With r²SCAN+rVV10//rev-vdW-DF2, we obtain for Ta(C2H4)Br4* dissociation to TaBr4* + C2H4* on Al3Ta(110)-Al (remark: this method puts whole depositions too far uphill) an energy of reaction with all species adsorbed separately of -0.40 eV.